Calculated properties

| compound | case | theory | remark | thermodynamic transition level ε(+2/+1) relative to the 4H-SiC valence band maximum [eV] | thermodynamic transition level ε(+2/0) relative to the 4H-SiC valence band maximum [eV] |
|---|---|---|---|---|---|
| C on Si's site near the interface of SiO2 on the polar faces of 4H-SiC (model 3) | 0.8 Å into the 4H-SiC from interface 1, the Si face, (0001), of 4H-SiC against SiO2, at a site bonded to 3 C + 1 O | TASK | one site in one model; one charge is only metastable; its rebonding leaves an atom further out short of a bond; the same calculation in HSE06 missed its lab check | -0.30 | -0.27 |